DFT results

When MeSO3H adsorbed on α-cristobalite SiO2(101) with 2.4 OSiMe3 and 2.4 OH per nm² (molecularly adsorbed at 0.61 per nm²) is calculated with r2SCAN+rVV10 (remark: distant slab atoms move, so it may depend on the cell's size; one of several forms of this termination), the shortest hydrogen bond (O-H···O, from the adsorbate's H to the acceptor) is 1.68 Å, the largest change in S-O bond length on adsorption is -0.045 Å and the largest change in O-H bond length on adsorption is 0.030 Å.